[r2SCAN] Mg2CuAuF6 (Fm-3m) (remark: doubtful: the cell and its end members may not have kept one structure): enthalpy of mixing ΔH_mix from the Pm-3m end members MgAuF3 and MgCuF3 = 3.471 meV atom⁻¹